DFT results

When an In atom (bonded to 6 O; 3.89 Å from the defect) at an O vacancy holding one H (charge -1; as H on metal; the missing O was bonded to 2 In and 1 Ga; nearest metals In at 1.6 Å, Ga at 1.8 Å, In at 2.5 Å, Ga at 3.1 Å and Ga at 3.3 Å) in indium gallium oxide (amorphous, 1 In per 2 Ga) is calculated with DFT-r2SCAN (remark: not checked against measurements; a learned potential made the glass; metals trap two of the electrons, and in HSE06 such forms are almost never as stable as charge +1; without the cell's charged background, about 0.2 eV higher per unit of positive charge; with the core hole its sign may differ), the initial-state In 1s binding-energy shift (relative to its element's mean in the defect-free film) is -0.52 eV and the initial-state In 1s binding-energy shift (relative to the same atom without the defect) is -0.16 eV.

We ran DFT-r2SCAN on an In atom (bonded to 6 O; 3.19 Å from the defect) at an O vacancy with one H 2.4 Å away (charge -1; as H on metal; the missing O was bonded to 2 Ga and 1 Zn; the metals nearest to the vacant site are Zn at 1.4 Å, Ga at 1.4 Å, Ga at 2.0 Å, Zn at 3.4 Å and Zn at 3.7 Å) in amorphous InGaZnO4 (cooled at 3 K/ps) (remark: not checked against measurements; a learned potential made the glass; it may ionize in a larger cell; metals trap two of the electrons, and in HSE06 such forms are almost never as stable as charge +1; without the cell's charged background, about 0.2 eV higher per unit of positive charge; with the core hole its sign may differ) and found that its initial-state In 1s binding-energy shift (relative to its element's mean in the defect-free film) is 0.34 eV and its initial-state In 1s binding-energy shift (relative to the same atom without the defect) is 0.15 eV.

We ran DFT-r2SCAN on an In atom (bonded to 6 O; 3.67 Å from the defect) at interstitial H (charge +1; as a hydroxyl; nearest metals In at 2.6 Å, In at 2.7 Å, In at 2.8 Å, In at 2.9 Å and In at 3.0 Å) in indium zinc oxide (amorphous, 2 In per 1 Zn) (remark: not checked against measurements; a learned potential made the glass; without the cell's charged background, about 0.2 eV higher per unit of positive charge; with the core hole its sign may differ) and found that its initial-state In 1s binding-energy shift (relative to its element's mean in the defect-free film) is 0.20 eV and its initial-state In 1s binding-energy shift (relative to the same atom without the defect) is 0.03 eV.

We ran DFT-r2SCAN on an In atom (bonded to 5 O; to 6 O without the defect; 2.21 Å from the defect) at an O vacancy (charge +2; the missing O was bonded to 3 In and 1 Ga; nearest metals In at 2.2 Å, In at 2.3 Å, In at 2.5 Å, Ga at 2.6 Å and Ga at 3.1 Å) in amorphous In-Ga-Zn oxide (In:Ga:Zn = 2:1:3) (remark: not checked against measurements; a learned potential made the glass; without the cell's charged background, about 0.2 eV higher per unit of positive charge; with the core hole its sign may differ) and found that its initial-state In 1s binding-energy shift (relative to its element's mean in the defect-free film) is -0.15 eV and its initial-state In 1s binding-energy shift (relative to the same atom without the defect) is 0.19 eV.

When an In atom (bonded to 6 O; 3.24 Å from the defect) at interstitial H (charge -1; as H on metal; nearest metals Zn at 1.6 Å, In at 1.9 Å, Zn at 2.2 Å, In at 3.2 Å and In at 3.2 Å) in indium zinc oxide (amorphous, 1 In per 1 Zn) is calculated with DFT-r2SCAN (remark: not checked against measurements; a learned potential made the glass; usually not the lowest form at this charge; without the cell's charged background, about 0.2 eV higher per unit of positive charge; with the core hole its sign may differ), the initial-state In 1s binding-energy shift (relative to its element's mean in the defect-free film) is -0.28 eV and the initial-state In 1s binding-energy shift (relative to the same atom without the defect) is 0.00 eV.

We ran DFT-r2SCAN on an In atom (bonded to 6 O; 3.69 Å from the defect) at interstitial H (charge -1; as a hydroxyl; nearest metals In at 2.6 Å, Ga at 2.8 Å, In at 2.9 Å, Ga at 3.0 Å and In at 3.1 Å) in amorphous In-Ga-Zn-O (In:Ga:Zn = 2:3:1) (remark: not checked against measurements; a learned potential made the glass; metals trap two of the electrons, and in HSE06 such forms are almost never as stable as charge +1; includes a lasting rearrangement of the glass; without the cell's charged background, about 0.2 eV higher per unit of positive charge; with the core hole its sign may differ) and found that its initial-state In 1s binding-energy shift (relative to its element's mean in the defect-free film) is -0.27 eV and its initial-state In 1s binding-energy shift (relative to the same atom without the defect) is 0.20 eV.

When an In atom (bonded to 6 O; 3.72 Å from the defect) at an O vacancy (charge 0; the missing O was bonded to 2 In and 2 Ga; nearest metals Ga at 1.6 Å, Ga at 1.7 Å, In at 2.6 Å, In at 2.8 Å and Ga at 3.4 Å) in indium gallium oxide (amorphous, 2 In per 1 Ga) is calculated with DFT-r2SCAN (remark: not checked against measurements; a learned potential made the glass; includes a lasting rearrangement of the glass; with the core hole its sign may differ), the initial-state In 1s binding-energy shift (relative to its element's mean in the defect-free film) is -0.06 eV and the initial-state In 1s binding-energy shift (relative to the same atom without the defect) is 0.17 eV.

When an In atom (bonded to 6 O; 3.09 Å from the defect) at an O vacancy with one H 3.4 Å away (charge -1; as H on metal; the missing O was bonded to 2 In, 1 Ga and 1 Zn; the metals nearest to the vacant site are In at 1.9 Å, In at 1.9 Å, In at 2.5 Å, Zn at 2.5 Å and Ga at 3.3 Å) in amorphous In-Ga-Zn-O (In:Ga:Zn = 3:1:1) is calculated with DFT-r2SCAN (remark: not checked against measurements; a learned potential made the glass; metals trap two of the electrons, and in HSE06 such forms are almost never as stable as charge +1; without the cell's charged background, about 0.2 eV higher per unit of positive charge; with the core hole its sign may differ), the initial-state In 1s binding-energy shift (relative to its element's mean in the defect-free film) is -0.10 eV and the initial-state In 1s binding-energy shift (relative to the same atom without the defect) is 0.10 eV.